Compound & Case & Method & Remark & H − H(separated reactants) at 298 K [kJ/mol] \\
\hline
reactant complex for gas-phase abstraction from MoBr$_{4}$ by atomic hydrogen to give MoBr$_{3}$ and HBr & S = 3/2 & r2SCAN-D4//ωB97X-D3(BJ) & not checked against measurements & -40.4 \\
pre-reaction complex of the gas-phase protolysis GaF$_{3}$ + HI → GaF$_{2}$I + HF & spin multiplicity 1 & r2SCAN-D4//ωB97X-D3(BJ) & not checked against measurements & -50.7 \\
an intermediate of the gas-phase ligand exchange IrF6 + Zn(C2H5)2 → Ir(C2H5)F5 + Zn(C2H5)F & quartet, whose only reacting bonds are the old Ir-F and the new Zn-F & r2SCAN-D4//ωB97X-D3(BJ) & not checked against measurements; strong spin-orbit coupling is left out & -140.5 \\
ligand-transfer intermediate in the gas-phase reaction SiBr$_{4}$ + AlH(CH$_{3}$)$_{2}$ → SiHBr$_{3}$ + Al(CH$_{3}$)$_{2}$Br & spin multiplicity 1, containing both the breaking and the forming bonds & PBE0-D3(BJ)//ωB97X-D3(BJ) & not checked against measurements & -25.7 \\
product complex of the gas-phase protolysis Ru(C2H5)Cp(CO)2 + N2H4 → Ru(NH2NH)(C2H5)(CO)2 + CpH & spin multiplicity 1 & PBE0-D3(BJ)//ωB97X-D3(BJ) & not checked against measurements & 66.8 \\
pre-reactive complex for gas-phase ligand exchange between Ta(CH$_{3}$)$_{3}$Cl$_{2}$ and Si$_{2}$H$_{6}$ to form TaH(CH$_{3}$)$_{2}$Cl$_{2}$ and CH$_{3}$SiH$_{2}$SiH$_{3}$ & spin multiplicity 1 & PBE0-D3(BJ)//ωB97X-D3(BJ) & not checked against measurements & -9.2 \\
reactant complex of the gas-phase ligand exchange Al(CH3CH(CH3)O)(CH3)2 + AlCl3 → Al(CH3)2Cl + Al(CH3CH(CH3)O)Cl2 & spin multiplicity 1 & ωB97M-V//ωB97X-D3(BJ) & not checked against measurements & -115.7 \\
intermediate of the gas-phase ligand exchange Cu(iPr-amd) + AlCl3 → CuCl + Al(iPr-amd)Cl2 & singlet, with both the old and the new bonds; iPr-amd: N,N'-diisopropylacetamidinate & PW6B95-D3(BJ)//ωB97X-D3(BJ) & not checked against measurements & -294.2 \\
ligand-transfer intermediate in the gas-phase reaction MoI$_{4}$ + BH$_{3}$ → MoHI$_{3}$ + BH$_{2}$I & triplet state, old and new bonds both present & r2SCAN-D4//ωB97X-D3(BJ) (ωB97X-V for some structures) & not checked against measurements & -81.9 \\
the product complex of the gas-phase ligand exchange WCl6 + Al(C2H5)3 → W(C2H5)Cl5 + Al(C2H5)2Cl & singlet & r2SCAN-D4//ωB97X-D3(BJ) & not checked against measurements & -121.2 \\
an intermediate of the gas-phase oxidative addition Co(CO)3 + H2 → CoH2(CO)3 & doublet, with both the old and the new bonds & r2SCAN-D4//ωB97X-D3(BJ) & not checked against measurements & -46.6 \\
intermediate of the gas-phase abstraction MoO2Br2 + SiH3 → MoO2Br + SiH3Br & doublet, with both the old and the new bonds, off the path & r2SCAN-D4//ωB97X-D3(BJ) & not checked against measurements & -60.5 \\